DFT results

Q: What does r2SCAN+rVV10 give for tetragonal Ba4Fe2Te4Br5 (space group I4/m, tetragonal)?
A: The largest atomic moment is 3.24 μB, the magnetisation is 0.00 T and the lead of parallel spins over the best other order is -165 meV per magnetic atom.

Q: What does HSE give for AgAlSiTe4 (space group I-4)?
A: The calculated least direct gap is 2.45 eV, the density is 5.13 g/cm³ and the energy above competing phases is 5 meV/atom.